[r2SCAN+D4] Nb2Te [P21/m]: mass per unit volume = 8.17 g/cm3, energy above the convex hull of competing phases = 47 meV atom⁻¹, density of states at the Fermi level = 0.66 per eV per atom
[r2SCAN] CaAuBi [F-43m]: mass per unit volume = 8.99 g/cm3, energy above the convex hull of competing phases = -102 meV atom⁻¹, cohesive energy per atom = 3.41 eV per atom, density of states at the Fermi level = 0.09 per eV per atom
[r2SCAN+rVV10] theta-alumina: mass per unit volume = 3.64 g/cm3, energy above the convex hull of competing phases = 30 meV atom⁻¹, cohesive energy per atom = 6.55 eV per atom; vs measured: density = 3.56 g/cm³ (θ, monoclinic); Al2O3 (phase not stated): cohesive energy = 728.32 kcal/mol, or 6.3166 eV per atom (0 K)
[PBEsol] B20 CrGe [P213]: mass per unit volume = 7.97 g/cm3, energy above the convex hull of competing phases = 65 meV atom⁻¹, density of states at the Fermi level = 0.97 per eV per atom
[r2SCAN+rVV10] chalcopyrite lithium indium telluride [I-42d]: mass per unit volume = 4.79 g/cm3, energy above the convex hull of competing phases = -31 meV atom⁻¹, cohesive energy per atom = 3.07 eV per atom; vs measured: density = 4.87 g/cm³ (tetragonal)
[r2SCAN] B2 WMo [Pm-3m]: mass per unit volume = 14.74 g/cm3, energy above the convex hull of competing phases = -5 meV atom⁻¹, cohesive energy per atom = 6.81 eV per atom, density of states at the Fermi level = 0.45 per eV per atom
[r2SCAN+rVV10] LiNbO3-type zinc metastannate: mass per unit volume = 6.90 g/cm3, energy above the convex hull of competing phases = 22 meV atom⁻¹, cohesive energy per atom = 4.52 eV per atom
[r2SCAN] trigonal BaAl2Ti2O8 [P-3]: mass per unit volume = 3.24 g/cm3, energy above the convex hull of competing phases = 59 meV atom⁻¹, cohesive energy per atom = 6.48 eV per atom
[r2SCAN+rVV10] Zr5Pb3 [P63/mcm]: mass per unit volume = 9.58 g/cm3, energy above the convex hull of competing phases = -14 meV atom⁻¹, cohesive energy per atom = 5.30 eV per atom, density of states at the Fermi level = 0.54 per eV per atom
[r2SCAN] monoclinic Lu12Ta3ReO28 [C2]: mass per unit volume = 9.73 g/cm3, energy above the convex hull of competing phases = 19 meV atom⁻¹, cohesive energy per atom = 7.24 eV per atom
[r2SCAN+rVV10] cubic In32P31N [P-43m]: mass per unit volume = 4.80 g/cm3, energy above the convex hull of competing phases = 18 meV atom⁻¹, cohesive energy per atom = 3.45 eV per atom
[r2SCAN] tetragonal CaZnBi2 [I4/mmm]: mass per unit volume = 7.83 g/cm3, energy above the convex hull of competing phases = 52 meV atom⁻¹, cohesive energy per atom = 2.48 eV per atom, density of states at the Fermi level = 0.18 per eV per atom